## gaseous LaS, name: lanthanum monosulfide
binary-encounter-Bethe (BEB) theory on G0W0 levels//ωB97X-D3(BJ) results
remark: not checked against measurements
electron-impact total ionization cross section (TICS) at 8 eV: 1.12 Å²
electron-impact total ionization cross section (TICS) at 10 eV: 3.31 Å²
electron-impact total ionization cross section (TICS) at 12 eV: 5.46 Å²
electron-impact total ionization cross section (TICS) at 15 eV: 7.85 Å²
electron-impact total ionization cross section (TICS) at 20 eV: 10.3 Å²
electron-impact total ionization cross section (TICS) at 30 eV: 12.6 Å²

## B grain-boundary diffusion in fcc Rh along the Σ5 (210)[001] symmetric tilt boundary
r2SCAN results
remark: this method missed its lab check
Arrhenius activation energy for diffusion along [001], including any point-defect formation term: 1.41 eV
Arrhenius activation energy for diffusion along [1$\bar{2}$0], including any point-defect formation term: 1.95 eV
minimum activation energy over directions, referenced to bulk diffusion: -0.76 eV
lowest grain-boundary diffusion activation energy relative to bulk, including the segregation energy: -1.95 eV

## Hf(NEtMe)4 adsorbed on hydroxylated monoclinic HfO2(-111), with 2.3 terminal OH, 2.3 bridging OH and 2.3 H2O per nm², coverage 0.76 per nm², intact
r2SCAN+rVV10 results
remark: at best metastable, as a reacted form is lower in r2SCAN+rVV10; a bond of the surface opens
net QTAIM charge of the adsorbate: 0.05 e
ΔE$_{vac}$ on adsorption: -0.27 eV

## theta-Al2O3 in C2/m, Mg on Al's site next to Si on Al's site, in its lowest form at each charge
DD-r2SCAN results
remark: the supercell may bias an open shell's anisotropy; not checked against measurements
gradient of formation energy against tensile biaxial strain, (001) plane, charge +1, p-type limit (E$_F$ at VBM): -112 meV/%
strain coefficient of the formation energy for uniaxial stress along [100], tension positive, charge state q = +1, E$_F$ = VBM: -37 meV/%

## amorphous Ga-Zn oxide (Ga:Zn = 1:1), O atom (bonded to 2 Ga and 1 Zn; 2.68 Å from the defect) at an O vacancy holding one H (charge +1; as H on metal; the missing O was bonded to 2 Ga and 2 Zn; nearest metals Ga at 1.8 Å, Ga at 2.1 Å, Zn at 2.4 Å, Zn at 2.4 Å and Zn at 3.5 Å)
r2SCAN results
remark: such values missed their lab check; a learned potential made the glass
nuclear quadrupole coupling constant C_Q of ¹⁷O: 5.03 MHz
quadrupolar asymmetry: 0.73

## [Ge(C$_4$H$_5$O$_5$)(OH)$_3$]⁰(aq), tetrahedral, singlet, ligand bound by 1 alcohol O, protonated at carboxyl O ×2; ligand, in any protonation state: L-malate
ωB97M-V/SMD//B3LYP-D4 with no outer waters results
Wiberg index of the Ge–O_alc bond to the ligand: 0.71
lowest Wiberg index between germanium and a hydroxo ligand: 0.75
max Wiberg BO for Ge–hydroxo bonds: 0.78

## amorphous multicomponent oxide with In, Ga and Zn cations in a mole ratio of 1:3:2, Ga atom (bonded to 4 O; 3.21 Å from the defect) at an O vacancy holding one H (charge +1; as H on metal; the missing O was bonded to 2 In and 1 Ga; nearest metals In at 1.9 Å, In at 2.1 Å, Ga at 2.8 Å, Zn at 3.3 Å and Ga at 3.4 Å)
r2SCAN results
remark: not checked against measurements; a learned potential made the glass; without the cell's charged background, about 0.2 eV higher per unit of positive charge; with the core hole its sign may differ
Ga 1s binding energy shift in the initial-state approximation, relative to the Ga mean in the pristine film: -0.04 eV
initial-state Ga 1s core-level binding energy shift relative to the same atom in the defect-free structure: 0.02 eV

## bare (100) surface of TiN, ordered monolayer of the phosphonic acid C6H6F9O3P (R-PO(OH)2 → RPO3H* + ½ H2, R = 1H,1H,2H,2H-perfluorohexyl), 3.74 × 10¹⁴ molecules/cm², 2 per cell
optB88-vdW on rev-vdW-DF2 geometries results
remark: not checked against measurements; noisy by about 0.05 eV
work function of the unfunctionalized surface: 3.18 eV

## the reaction CH2CH* → CH2* + CH* on Al/Cu-terminated θ-CuAl2(101)
r2SCAN+rVV10//rev-vdW-DF2 results
remark: the same calculation in rev-vdW-DF2 missed its lab check; the barrier may be too low, as DFT didn't follow the whole path
activation energy from the adsorbed reactant: 1.37 eV

## ferroelectric NbLiO$_3$, lithium-site phosphorus
HSE06 results
remark: the host's gap is unsure
(+2/+1) double donor level below the conduction band: 0.69 eV
(+1/0) donor level below the conduction band: 0.20 eV

## a bilayer of ZrSSe (S-Zr-Se from the bottom) on SnS2 sliding from AbC AcB to AbC BaC stacking, sites lettered from the bottom, anions in capitals, strained to a common lattice
r2SCAN+rVV10 results
remark: not checked against measurements
interlayer binding energy per unit area for the AbC BaC stacking: 16.36 meV/Å²
sliding energy barrier from AbC BaC stacking: 21.46 meV per unit cell
ΔE$_b$/A for sliding out of AbC BaC stacking: 1.818 meV/Å²
sliding energy barrier from AbC AcB stacking: 8.18 meV per unit cell
peak sliding shear stress from the AbC BaC stacking configuration: 384 MPa

## clean (10$\bar{1}$0) surface of AlN, C atom (in C4H12NSi; bonded to 3 H and N; one of 2 alike) of reacted SiMe2(NMe2)2 (split into C4H12NSi (on Al and N) and C2H6N (on Al)), surface coverage 1.08 nm⁻²
PBEsol ΔSCF on r2SCAN+rVV10 geometries results
remark: not checked against measurements; other products may be lower
C 1s core-level shift with respect to C bound to 3 H and N in gaseous bis(dimethylamino)dimethylsilane: -0.09 eV

## bixbyite In2O3 in Ia-3, Ga on In's site next to a vacancy of In, on the In site with 6 O neighbours at a mean 2.19 Å and the In site with 6 O neighbours at a mean 2.19 Å, net spin 3 μB at charge +2 and 2 μB at charge +1
r2SCAN results
remark: the same atoms are lower as another defect; from an extrapolated curve; such values missed their lab check
Franck–Condon energy E$_{FC}$ in final charge state +2, from the ground-state geometry of initial charge state +1: 0.75 eV
HR factor, q = +2, starting at the q = +1 geometry: 27

## a-In-Ga-O (cation ratio In:Ga = 3:1), O atom (bonded to 3 In and 1 Ga at 2.17 to 2.30 Å), non-defective cell, melt-quench realization 7
HSE06 on r2SCAN geometries results
remark: such values missed their lab check; a learned potential made the glass
nuclear quadrupole coupling constant C_Q of ¹⁷O: 4.31 MHz

## TiSi$_2$ in Fddd, #70, hafnium atoms randomly occupying titanium lattice sites, c = 24.8/100 per lattice site, or 74% relative to Ti sites only
PBEsol results
g(E$_F$), electronic density of states per atom at the Fermi level: 0.33 states/(eV atom)

## α-cristobalite SiO$_2$(101) slab bearing 4.9 single silanols (≡Si-OH) per square nanometer of surface, band of the rock of CH3 bonded to C (the 4th highest in wavenumber of 5 such; one mode per cell) at the reacting site after the step O-SiMe3* + [AlMe2(OiPr)]2 → O-Al2Me3(OiPr)2* + SiMe4 (earlier: SiMe3(NMe2) binds at O-H and loses NMe2 as HNMe2), cell area 1.6 nm²
PBEsol results
remark: not checked against measurements; the product may have lower forms; rough, from few k-points
infrared intensity per cell, sum of the two in-plane polarizations: 12 km/mol

## a-InGaZnO$_4$ (cooling rate 270 K/ps), O atom (bonded to 1 Ga and 2 Zn; 3.95 Å from the defect) at interstitial H (charge +1; as a hydroxyl; nearest metals Zn at 2.3 Å, Zn at 2.5 Å, Ga at 2.7 Å, Ga at 3.0 Å and In at 3.0 Å)
r2SCAN results
remark: not checked against measurements; a learned potential made the glass; without the cell's charged background, about 0.2 eV higher per unit of positive charge; with the core hole its sign may differ
O 1s binding energy shift in the initial-state approximation, relative to the O mean in the pristine film: -0.26 eV
initial-state O 1s core-level binding energy shift relative to the same atom in the defect-free structure: -0.01 eV

## O-O-bond-conserving cleavage of the Si-N bond of Si(NH$_2$)$_3$-N(SiH$_3$)$_2$ by H$_2$O$_2$ in water (cluster model of silicon nitride), plus 3 explicit H2O, etchant conc. 1 M, proceeding associatively
LC-ωPBE-D3(BJ)/SMD//B3LYP-D4 results
remark: this method missed its lab check
complexation free energy at 25 °C (reactant complex minus separated reactants): 13.1 kJ mol⁻¹
first transition-state free energy referenced to the reactants at infinite separation (silicon–oxygen bond formation, 25 °C): 54.5 kJ mol⁻¹
relative free energy ΔG of the adduct IM1 at 25 °C (separated reactants taken as zero): -4.2 kJ mol⁻¹
relative free energy of the second transition structure (H transfer) at 25 °C, with the sum of the isolated reactants set to zero: 15.0 kJ mol⁻¹
ΔG(IM2) relative to isolated reactants (adduct, T = 25 °C): -1.5 kJ mol⁻¹
Gibbs energy at 25 °C of the third activated complex (formation of the Si–O bond and transfer of hydrogen) taking the separated reactants as zero: 39.5 kJ mol⁻¹

## β-Si3N4(0001) with 6.0 NH2 and 6.0 NH per nm², band of the symmetric N-H stretch of weakly hydrogen-bonded NH2 bonded to Si (2 modes per cell) at the reacting site after the step N-MoF5* + NH3 → N-MoF4(NH2)* + HF (earlier: MoF6 binds at N-H and loses F as HF; one surface proton had also moved), 1.5 nm² cell
PBEsol results
remark: such values missed their lab check in r2SCAN+rVV10; the product may have lower forms
intensity-weighted harmonic frequency ΣI_iω_i/ΣI_i: 3401 cm⁻¹

## rutile GeO$_2$, germanium-site molybdenum, charge 0, spin 1, about D2h symmetry, nucleus: Mo with 6 O at 1.97 to 1.99 Å, part of the defect and with the most spin
HSE06 results
remark: transition-metal guests' couplings missed their lab check; the orbital term is left out, and may be large
⁹⁵Mo hyperfine A-tensor eigenvalue with the smallest absolute value: 47.2 MHz
⁹⁵Mo principal hyperfine coupling constant of intermediate magnitude: 88.5 MHz
largest-magnitude principal component of the molybdenum-95 hyperfine interaction: 90.9 MHz
core-polarization contribution to the isotropic ⁹⁵Mo hyperfine constant: 17.7 MHz

## zincite (ZnO), zinc-site sodium next to zinc-site copper, charge -1, spin 1/2, about Cs symmetry, nucleus: Zn with 4 O at 1.92 to 1.98 Å, 3.2 Å from the atom with the most spin, mean of 2 alike
HSE06 results
remark: the isotropic part lacks core polarization
⁶⁷Zn A-tensor principal value closest to zero: -2.05 MHz
intermediate-magnitude principal value of the ⁶⁷Zn hyperfine tensor: -2.14 MHz
⁶⁷Zn principal hyperfine coupling constant (largest in magnitude): -3.00 MHz

## MoF$_5$* + Al* → MoF$_4$* + AlF* over Mo(110) at an Al precoverage of 14.3 per nm², surface cell area 1.12 nm²
optB88-vdW//rev-vdW-DF2 results
remark: the same calculation in rev-vdW-DF2 missed its lab check on clean surfaces' barriers; the clean surface's value is doubtful
ΔΔE_TS (covered − clean, each vs. gas phase): 0.96 eV

## bare InSb(110) surface, reaction PH2C(CH3)3(g) → PHC(CH3)3* + H* (dissociative adsorption; PHC(CH3)3 goes to the In atom and H to the Sb atom) at two bonded surface atoms (bare In and bare Sb), 1.80 nm² surface cell
r2SCAN+rVV10 results
transition-state Bader charge of the reacting Sb atom: -0.35 e
transition-state Bader charge of the reacting In atom: 0.57 e
transition-state Bader charge of the reacting P atom: 0.67 e
transition-state Bader charge of the reacting H atom: -0.10 e

## ordered In$_{0.5}$Al$_{0.5}$P in P$\bar{4}$m2, #115, indium-site copper
HSE06 results
remark: this method missed its lab check on levels
0–0 transition energy for electron capture starting from charge state -1: 1.23 eV
d$_{FC}$ (electron capture, initial charge state -1): 0.17 eV
mean phonon energy E$_{ph}$ for capture of an electron by the -1 charge state: 37 meV
lower bound on the electron–phonon coupling strength (Huang–Rhys S) for electron capture at defect charge -1: 4.7
classical electron capture barrier for charge state -1: 1.63 eV
luminescence band maximum for radiative capture of an electron by the defect with charge -1: 1.06 eV

## OCFO* dissociation to CO$_2$* + F* at the (100) surface of iridium
harmonic transition-state theory on r2SCAN+rVV10//rev-vdW-DF2 results
remark: the same calculation in rev-vdW-DF2 missed its lab check on barriers; the saddle is mainly another motion than the bond's breaking
lg(k$_{fwd}$/s⁻¹) at 200 °C: 2.3
lg(k$_{fwd}$/s⁻¹) at 300 °C: 4.2
lg(k$_{fwd}$/s⁻¹) at 400 °C: 5.6
log10 k$_b$ (s⁻¹ per site, unit coverages) at 300 °C: 4.2

## amorphous multicomponent oxide with In, Ga and Zn cations in a mole ratio of 1:4:1, O atom (bonded to 1 In, 1 Ga and 1 Zn; 3.45 Å from the defect) at interstitial H (charge +1; as a hydroxyl; nearest metals Ga at 2.4 Å, Ga at 2.4 Å, Ga at 2.7 Å, In at 3.1 Å and Ga at 3.1 Å)
LAK on r2SCAN geometries results
remark: such values missed their lab check; a learned potential made the glass
nuclear quadrupole coupling constant C_Q of ¹⁷O: 4.66 MHz

## HfS2 (P-3m1) with Nb on 11.1% of the Hf sites (1.7×10²¹ cm⁻³), bulk layered crystal, periodic array of neutral dopants, at the undoped r2SCAN+rVV10 lattice, no spin-orbit coupling
LAK on r2SCAN+rVV10 geometries results
remark: not checked against measurements
calculated band gap of the pristine host: 1.619 eV

## [Pt(C$_2$HO$_4$)(H$_2$O)$_3$]+ in aqueous media, square planar, singlet, ligand bound by 1 carboxyl O, protonated at carboxyl O; ligand, in any protonation state: oxalate
ωB97M-V/SMD//B3LYP-D4 with 12 explicit outer waters results
total IAO charge on the outer water molecules: 0.41 e

## otherwise bare TiC(100) slab with adsorbed InMe3, coverage 0.82 per nm², reacted: split into InC2H6 (on C) and CH3 (on C and Ti), 1 In-C bond opened
vdW-DF2 results
remark: the same calculation in r2SCAN+rVV10 missed its lab check; other products may be lower
adsorption energy of the reacted state relative to the gas-phase molecule (negative if exothermic): -0.96 eV

## β-Ga$_2$O$_3$ in C2/m, #12, gallium-site titanium next to gallium-site calcium, charge +1, spin 1/2, on the Ga site with 6 O at a mean 2.00 Å and the Ga site with 6 O at a mean 2.00 Å, about C1 symmetry, nucleus: Ca with 6 O at 2.14 to 2.30 Å, part of the defect, 2.3 Å from the atom with the most spin
PBEsol on HSE06 geometries results
remark: the isotropic part lacks core polarization
⁴³Ca Fermi contact coupling: 2.21 MHz
anisotropic ⁴³Ca hyperfine constant b (A∥ = a + 2b): -0.18 MHz

## amorphous multicomponent oxide with In, Ga and Zn cations in a mole ratio of 3:1:1, O atom (bonded to 2 In and 1 Zn; 2.92 Å from the defect) at an O vacancy (charge +2; the missing O was bonded to 4 In; nearest metals In at 2.2 Å, In at 2.4 Å, In at 2.5 Å, In at 2.8 Å and Zn at 3.3 Å)
r2SCAN results
remark: not checked against measurements; a learned potential made the glass; includes a lasting rearrangement of the glass; without the cell's charged background, about 0.2 eV higher per unit of positive charge; with the core hole its sign may differ
O 1s binding energy shift in the initial-state approximation, relative to the O mean in the pristine film: 0.13 eV
initial-state O 1s core-level binding energy shift relative to the same atom in the defect-free structure: 0.27 eV

## Ru(0001) with 1.0 I per nm² on its terrace, etch step *Ru + *I → RuI(g) (the Ru is an adatom, and takes I from the terrace), 1.01 nm² cell
RPBE//r2SCAN+rVV10 results
remark: not checked against measurements; its electronic state is in doubt; the open-shell product is less sure; the products lie above the transition state; the saddle covers only part of the step
overall activation barrier including product desorption (maximum energy increase from any state to a subsequent one): 4.72 eV